Simulation summary

r²SCAN run on Co₅Ir₄ (I4/mmm, tetragonal) finished: elongation of the Wulff polyhedron = 1, Wulff shape flatness = 1.02, area fraction of the dominant facet family in the Wulff shape = 69 %, surface energy weighted by Wulff facet area fractions = 2.226 J m-2, formation energy ΔEf for a 5 nm crystallite = 0.300 eV atom⁻¹, degree of sphericity of the equilibrium crystal habit = 0.92
r²SCAN run on NdDyC₄ (C2/m, monoclinic) finished: elongation of the Wulff polyhedron = 1.44, Wulff shape flatness = 1.01, area fraction of the dominant facet family in the Wulff shape = 74 %, surface energy weighted by Wulff facet area fractions = 0.82 J m-2, formation energy ΔEf for a 5 nm crystallite = -0.216 eV atom⁻¹, degree of sphericity of the equilibrium crystal habit = 0.80
r²SCAN run on BaY4Si5O17 (P21/m) finished: elongation of the Wulff polyhedron = 1.12, Wulff shape flatness = 1, formation energy ΔEf for a 5 nm crystallite = -3.324 eV atom⁻¹, degree of sphericity of the equilibrium crystal habit = 0.912
r²SCAN run on Li₃UO₄ (I4/mmm, tetragonal) finished: elongation of the Wulff polyhedron = 1, Wulff shape flatness = 1.05, surface energy weighted by Wulff facet area fractions = 0.76 J m-2, formation energy ΔEf for a 5 nm crystallite = -2.742 eV atom⁻¹
r²SCAN run on Zn₂Mn₂Nb₂O₉ (P-3c1, trigonal) finished: elongation of the Wulff polyhedron = 1.06, Wulff shape flatness = 1, area fraction of the dominant facet family in the Wulff shape = 39 %, surface energy weighted by Wulff facet area fractions = 0.97 J m-2, formation energy ΔEf for a 5 nm crystallite = -2.243 eV atom⁻¹, degree of sphericity of the equilibrium crystal habit = 0.94
r2SCAN+rVV10 run on lautite (CuAsS) (Pnma) finished: elongation of the Wulff polyhedron = 1.04, Wulff shape flatness = 1.076, area fraction of the dominant facet family in the Wulff shape = 19 %, surface energy weighted by Wulff facet area fractions = 0.63 J m-2, formation energy ΔEf for a 5 nm crystallite = -0.142 eV atom⁻¹, degree of sphericity of the equilibrium crystal habit = 0.96
r²SCAN run on CeIrGeO (P4/nmm, tetragonal) finished: elongation of the Wulff polyhedron = 1, Wulff shape flatness = 1.3, area fraction of the dominant facet family in the Wulff shape = 50 %, surface energy weighted by Wulff facet area fractions = 1.27 J m-2, formation energy ΔEf for a 5 nm crystallite = -1.794 eV atom⁻¹, degree of sphericity of the equilibrium crystal habit = 0.93
r²SCAN run on double perovskite Ca₂AlNbO₆ finished: elongation of the Wulff polyhedron = 1.04, Wulff shape flatness = 1.03, area fraction of the dominant facet family in the Wulff shape = 24 %, surface energy weighted by Wulff facet area fractions = 1.46 J m-2, formation energy ΔEf for a 5 nm crystallite = -3.170 eV atom⁻¹, degree of sphericity of the equilibrium crystal habit = 0.939
r²SCAN run on Sc₁₀Pb₄C₃ (I4/mmm, tetragonal) finished: elongation of the Wulff polyhedron = 1, Wulff shape flatness = 2.01, area fraction of the dominant facet family in the Wulff shape = 52 %, surface energy weighted by Wulff facet area fractions = 0.969 J m-2, formation energy ΔEf for a 5 nm crystallite = -0.612 eV atom⁻¹, degree of sphericity of the equilibrium crystal habit = 0.79
r²SCAN run on D023 MnPd3 (I4/mmm) finished: elongation of the Wulff polyhedron = 1.01, Wulff shape flatness = 1, surface energy weighted by Wulff facet area fractions = 1.585 J m-2, formation energy ΔEf for a 5 nm crystallite = -0.175 eV atom⁻¹, degree of sphericity of the equilibrium crystal habit = 0.93
r²SCAN run on α2-Ti₃Ga finished: elongation of the Wulff polyhedron = 1.04, Wulff shape flatness = 1, area fraction of the dominant facet family in the Wulff shape = 51 %, surface energy weighted by Wulff facet area fractions = 2.09 J m-2, formation energy ΔEf for a 5 nm crystallite = -0.083 eV atom⁻¹, degree of sphericity of the equilibrium crystal habit = 0.96
r²SCAN run on Ba2Ti6O13 (C2/m) finished: elongation of the Wulff polyhedron = 1, Wulff shape flatness = 1.213, area fraction of the dominant facet family in the Wulff shape = 21 %, surface energy weighted by Wulff facet area fractions = 0.97 J m-2, formation energy ΔEf for a 5 nm crystallite = -3.262 eV atom⁻¹, degree of sphericity of the equilibrium crystal habit = 0.91